With DFT (r2SCAN), we obtain for Al₆Cu₂Co₂RhPdHf₆ (P6̄, no. 174) a crystallographic density D_x of 9.714 g/cc, an average distance from each atom to its closest neighbor of 2.556 Å, a length of lattice vector a of 7.058 Å, a length of lattice vector c of 6.685 Å, an average bond length from Rh to its 9 closest atoms of 2.741 Å and an average bond length from Pd to its 9 closest atoms of 2.765 Å. With DFT (r2SCAN), we obtain for Pb₄W₃MoHf₈ (I4/mmm, no. 139) a crystallographic density D_x of 14.79 g/cc, an average distance from each atom to its closest neighbor of 2.942 Å, a length of lattice vector a of 7.034 Å, a length of lattice vector c of 13.18 Å, an average bond length from Mo to its 8 closest atoms of 2.903 Å and an average bond length from W to its 8 closest atoms of 2.900 Å. Calculations on Sn₃Pd₅Cu₃ (Cm, no. 8) with DFT (r2SCAN) yield a crystallographic density D_x of 10.46 g/cc, an average distance from each atom to its closest neighbor of 2.723 Å, a length of lattice vector a of 8.942 Å, a cell length b of 3.885 Å, a length of lattice vector c of 10.09 Å and a conventional unit cell angle β of 102.2 degrees. Calculations on Ag₄Cu₅ (I4/mmm, no. 139) with DFT (r2SCAN) yield a crystallographic density D_x of 9.788 g/cc, an average distance from each atom to its closest neighbor of 2.585 Å, a length of lattice vector a of 8.105 Å, a length of lattice vector c of 3.870 Å and an average bond length from Cu to its 12 closest atoms of 2.685 Å. With DFT (r2SCAN), we obtain for PbInTlHgBr₄ (Cm, no. 8) a crystallographic density D_x of 6.383 g/cc, an average distance from each atom to its closest neighbor of 3.099 Å, a length of lattice vector a of 13.74 Å, a cell length b of 4.519 Å, a length of lattice vector c of 9.493 Å and a conventional unit cell angle β of 112.5 degrees. With DFT (r2SCAN), we obtain for PdV₄Ta (Cmmm, no. 65) a crystallographic density D_x of 9.460 g/cc, an average distance from each atom to its closest neighbor of 2.514 Å, a length of lattice vector a of 4.480 Å, a cell length b of 12.54 Å, a length of lattice vector c of 3.068 Å and an average bond length from V to its 8 closest atoms of 2.635 Å. With DFT (PBEsol), we obtain for Cu₄SrBa₃O₈ (Cm, no. 8) a crystallographic density D_x of 5.858 g/cc, an average distance from each atom to its closest neighbor of 2.047 Å, a length of lattice vector a of 7.698 Å, a cell length b of 7.977 Å, a length of lattice vector c of 8.370 Å and a conventional unit cell angle β of 103.4 degrees. Calculations on Cu₆Ba₃SiGe₂ (C2/m, no. 12) with DFT (r2SCAN) yield a crystallographic density D_x of 6.147 g/cc, an average distance from each atom to its closest neighbor of 2.620 Å, a length of lattice vector a of 7.310 Å, a cell length b of 12.65 Å, a length of lattice vector c of 6.150 Å and a conventional unit cell angle β of 113.4 degrees. With DFT (r2SCAN), we obtain for Sn₂Zn₂Ca (Fmmm, no. 69) a crystallographic density D_x of 5.824 g/cc, an average distance from each atom to its closest neighbor of 2.752 Å and an average bond length from Sn to its 8 closest atoms of 3.002 Å. With DFT (r2SCAN), we obtain for ScHf₂La₆ (Immm, no. 71) a crystallographic density D_x of 7.301 g/cc, an average distance from each atom to its closest neighbor of 3.380 Å, a length of lattice vector a of 4.965 Å, a cell length b of 10.61 Å, a length of lattice vector c of 10.67 Å and an average bond length from Sc to its 12 closest atoms of 3.581 Å. Calculations on Zr₄AsSe₃S₂ (C2/m, no. 12) with DFT (r2SCAN) yield a crystallographic density D_x of 5.357 g/cc, an average distance from each atom to its closest neighbor of 2.624 Å, a length of lattice vector a of 16.15 Å, a cell length b of 3.793 Å, a length of lattice vector c of 7.699 Å and a conventional unit cell angle β of 103.1 degrees. With DFT (r2SCAN), we obtain for Zn₃Pt₃PdMn (Pmmm, no. 47) a crystallographic density D_x of 13.69 g/cc, an average distance from each atom to its closest neighbor of 2.661 Å, a length of lattice vector a of 3.470 Å, a cell length b of 4.068 Å, a length of lattice vector c of 8.104 Å and an average bond length from Pd to its 12 closest atoms of 2.732 Å. Calculations on Ga₂TiHf₃Si₄ (Cm, no. 8) with DFT (r2SCAN) yield a crystallographic density D_x of 8.510 g/cc, an average distance from each atom to its closest neighbor of 2.537 Å, a length of lattice vector a of 8.452 Å, a cell length b of 5.745 Å, a length of lattice vector c of 7.487 Å and a conventional unit cell angle β of 116.3 degrees. Calculations on CsS (P6̄2m, no. 189) with DFT (r2SCAN) yield a crystallographic density D_x of 3.401 g/cc, an average distance from each atom to its closest neighbor of 2.801 Å, a length of lattice vector a of 9.361 Å, a length of lattice vector c of 6.369 Å and an average bond length from Cs to its 6 closest atoms of 3.553 Å. As measured, CsS (Immm) has a density of 3.83 g/cm³. With rVV10, we obtain for ordered Hf₀.₅Ti₀.₅Te₃ (P1, no. 1) a crystallographic density D_x of 7.011 g/cc, an average distance from each atom to its closest neighbor of 2.892 Å, a length of lattice vector a of 7.162 Å, a cell length b of 9.798 Å, a length of lattice vector c of 10.87 Å and an average bond length from Hf to its 8 closest atoms of 3.030 Å. Calculations on ordered Bi₂Se₀.₅Te₂.₅ (P2/m, no. 10) with r2SCAN+D3(BJ) yield a crystallographic density D_x of 7.583 g/cc, an average distance from each atom to its closest neighbor of 3.070 Å, a length of lattice vector a of 7.522 Å, a cell length b of 4.347 Å, a length of lattice vector c of 10.69 Å and a conventional unit cell angle β of 103.4 degrees.